Relaxed structures from a DFT study of these cases:
- a layer of atomic F on the Al-terminated Al3Ti(110) surface; 5.7 F atoms/nm²
- subsurface interstitial F under the Al-terminated Al3Ti(110) surface
- inward diffusion of F at the Al-terminated Al3Ti(110) surface
- outward diffusion of F at the Al-terminated Al3Ti(110) surface
- the transition state for diffusion of F into the Al-terminated Al3Ti(110) surface

They can include metastable forms, forms that only their symmetry keeps from distorting, and reference structures, such as a clean host or a free molecule. Many lattices were held, and may come from another functional. Learned potentials proposed many of the starting structures, and made any amorphous part.

A slab (42 Al, 4 F and 12 Ti atoms), relaxed in rev-vdW-DF2 with the first 18 atoms held:
58
Lattice="9.1961 0 0 -4.0263 7.6053 0 0 0 24.3" pbc="T T F"
Al 4.598 0 5.5
Al 6.992 1.268 5.5
Al 0.191 2.535 5.5
Al 2.585 3.803 5.5
Al 4.979 5.07 5.5
Al -1.823 6.338 5.5
Ti 0 0 6.854
Al 2.394 1.268 6.854
Ti 4.789 2.535 6.854
Al -2.013 3.803 6.854
Ti 0.381 5.07 6.854
Al 2.776 6.338 6.854
Al 4.598 0 8.209
Al 6.992 1.268 8.209
Al 0.191 2.535 8.209
Al 2.585 3.803 8.209
Al 4.979 5.07 8.209
Al -1.823 6.338 8.209
Ti 2.396 1.265 9.641
Al 4.788 2.517 9.567
Ti 7.173 3.803 9.626
Al 0.381 5.033 9.57
Al 5.174 7.594 9.585
Ti 2.754 6.349 9.667
Al 0.546 7.553 10.842
Al 7.034 1.267 10.906
Al 0.17 2.537 10.939
Al 2.572 3.8 10.921
Al 4.971 5.077 10.937
Al -1.828 6.341 10.965
Ti 4.749 2.567 12.232
Al 2.258 1.322 12.33
Al 7.149 3.778 12.317
Ti 0.344 5.031 12.297
Ti 5.108 7.594 12.342
Al 2.8 6.244 12.367
F 4.841 0.511 12.717
Al 7.091 1.226 13.717
Al 0.147 2.568 13.69
Al 2.558 3.77 13.669
Al 4.985 5.069 13.678
Al -1.83 6.362 13.663
Al 0.5 7.495 14.558
Ti 2.274 1.281 15.027
Ti 7.118 3.75 15.028
Al 4.662 2.652 15.058
Al 0.384 4.914 15.131
Ti 2.813 6.198 15.091
Al 5.141 7.537 15.377
Al 6.753 1.226 16.314
Al 0.019 2.469 16.421
Al 4.965 4.998 16.385
Al -1.801 6.222 16.362
Al 2.502 3.702 16.479
Al 3.704 0.808 17.106
F 5.415 0.959 17.722
F 1.105 3.283 17.744
F -0.838 6.851 17.937

A slab (42 Al, 4 F and 12 Ti atoms), relaxed in rev-vdW-DF2 with the first 18 atoms held:
58
Lattice="9.1961 0 0 -4.0263 7.6053 0 0 0 24.3" pbc="T T F"
Al 4.598 0 5.5
Al 6.992 1.268 5.5
Al 0.191 2.535 5.5
Al 2.585 3.803 5.5
Al 4.979 5.07 5.5
Al -1.823 6.338 5.5
Ti 0 0 6.854
Al 2.394 1.268 6.854
Ti 4.789 2.535 6.854
Al -2.013 3.803 6.854
Ti 0.381 5.07 6.854
Al 2.776 6.338 6.854
Al 4.598 0 8.209
Al 6.992 1.268 8.209
Al 0.191 2.535 8.209
Al 2.585 3.803 8.209
Al 4.979 5.07 8.209
Al -1.823 6.338 8.209
Ti 2.405 1.268 9.645
Al 4.789 2.532 9.555
Ti 7.176 3.803 9.625
Al 0.381 5.037 9.567
Al -4.019 7.597 9.581
Ti 2.757 6.348 9.664
Al 7.037 1.265 10.883
Al 0.189 2.533 10.943
Al 2.569 3.802 10.928
Al 4.972 5.085 10.939
Al 0.546 7.548 10.853
Al -1.833 6.329 10.959
Ti 4.748 2.582 12.213
Al 2.35 1.236 12.336
Al 7.168 3.764 12.316
Ti 0.35 5.047 12.306
Ti 5.123 7.598 12.333
Al 2.798 6.244 12.375
F 5.284 0.787 13.134
Al -1.822 6.355 13.645
Al 7.129 1.225 13.703
Al 0.181 2.565 13.668
Al 2.568 3.758 13.655
Al 4.998 5.067 13.681
Al 0.464 7.439 14.594
Ti 2.263 1.272 15.023
Ti 7.119 3.748 15.021
Al 4.63 2.705 15.1
Al 0.402 4.866 15.147
Ti 2.827 6.138 15.13
Al 5.144 7.51 15.377
Al 6.733 1.218 16.282
Al 0 2.43 16.411
Al 4.986 5.004 16.412
Al -1.782 6.219 16.354
Al 2.469 3.68 16.51
Al 3.702 0.816 17.099
F 5.416 0.965 17.707
F 1.066 3.222 17.763
F -0.823 6.853 17.929

A slab (42 Al, 4 F and 12 Ti atoms), relaxed in rev-vdW-DF2 with the first 18 atoms held:
58
Lattice="9.1961 0 0 -4.0263 7.6053 0 0 0 24.3" pbc="T T F"
Al 4.598 0 5.5
Al 6.992 1.268 5.5
Al 0.191 2.535 5.5
Al 2.585 3.803 5.5
Al 4.979 5.07 5.5
Al -1.823 6.338 5.5
Ti 0 0 6.854
Al 2.394 1.268 6.854
Ti 4.789 2.535 6.854
Al -2.013 3.803 6.854
Ti 0.381 5.07 6.854
Al 2.776 6.338 6.854
Al 4.598 0 8.209
Al 6.992 1.268 8.209
Al 0.191 2.535 8.209
Al 2.585 3.803 8.209
Al 4.979 5.07 8.209
Al -1.823 6.338 8.209
Al -0.006 0.013 9.585
Al 4.787 2.573 9.58
Ti -2.007 3.802 9.631
Al 0.383 5.086 9.569
Ti 2.777 6.339 9.649
Ti 2.417 1.254 9.655
Al 4.628 0.05 10.818
Al 0.191 2.527 10.932
Al 2.593 3.806 10.923
Al 4.994 5.065 10.943
Al -1.867 6.333 10.906
Al 6.998 1.263 10.978
Ti 0.409 5.023 12.242
Ti 0.062 0.016 12.342
Al 2.379 1.335 12.331
Ti 4.81 2.551 12.336
Al -1.994 3.81 12.325
Al 2.922 6.271 12.35
F 0.405 7.101 12.661
Al 7.019 1.254 13.695
Al 0.19 2.545 13.659
Al 2.594 3.825 13.663
Al 5.021 5.028 13.689
Al -1.911 6.382 13.712
Al 4.681 0.131 14.509
Ti 2.371 1.359 14.996
Ti -1.959 3.848 15.044
Al 0.49 4.979 15.02
Ti 2.908 6.326 15.094
Al 4.767 2.673 15.261
Al 0.059 0.088 15.383
Al 5.131 5.156 16.339
Al -1.599 6.376 16.308
Al 6.989 1.386 16.391
Al 0.187 2.624 16.404
Al 2.645 3.947 16.419
Al 1.393 6.886 17.089
F 1.371 3.358 17.714
F -0.292 6.677 17.736
F 5.963 0.793 17.97

A slab (42 Al, 4 F and 12 Ti atoms), relaxed in rev-vdW-DF2 with the first 18 atoms held:
58
Lattice="9.1961 0 0 -4.0263 7.6053 0 0 0 24.3" pbc="T T F"
Al 4.598 0 5.5
Al 6.992 1.268 5.5
Al 0.191 2.535 5.5
Al 2.585 3.803 5.5
Al 4.979 5.07 5.5
Al -1.823 6.338 5.5
Ti 0 0 6.854
Al 2.394 1.268 6.854
Ti 4.789 2.535 6.854
Al -2.013 3.803 6.854
Ti 0.381 5.07 6.854
Al 2.776 6.338 6.854
Al 4.598 0 8.209
Al 6.992 1.268 8.209
Al 0.191 2.535 8.209
Al 2.585 3.803 8.209
Al 4.979 5.07 8.209
Al -1.823 6.338 8.209
Al 9.191 0.007 9.577
Ti 2.387 1.269 9.621
Al 4.79 2.531 9.563
Ti -2.012 3.807 9.628
Al 0.38 5.078 9.564
Ti 2.784 6.329 9.61
Al 0.155 2.542 10.944
Al 2.58 3.789 10.92
Al 5.002 5.063 10.933
Al -1.812 6.363 10.948
Al 0.598 7.602 10.924
Al 6.983 1.248 10.954
Ti 0.008 0.004 12.317
Al 2.334 1.348 12.287
Ti 4.765 2.546 12.271
Al 7.147 3.862 12.308
Ti 0.377 5.066 12.273
Al 2.859 6.207 12.272
Al 0.254 7.546 13.521
Al 7.216 1.47 13.592
Al 0.289 2.6 13.695
Al 2.599 3.805 13.666
Al 4.969 5.042 13.711
Al -1.924 6.278 13.688
F 5.977 0.22 14.143
Ti 2.402 1.241 14.969
Ti 7.19 3.771 15.045
Al 0.394 5.079 15.08
Ti 2.857 6.237 15.111
Al 4.762 2.517 15.232
Al 0.013 0.005 15.334
Al 0.169 2.571 16.382
Al 2.631 3.808 16.375
Al 5.018 5.025 16.385
Al -1.831 6.238 16.356
Al 7.032 1.363 16.529
Al 0.687 7.528 16.617
F 1.376 3.261 17.671
F -0.645 6.848 17.719
F 5.749 0.869 17.887
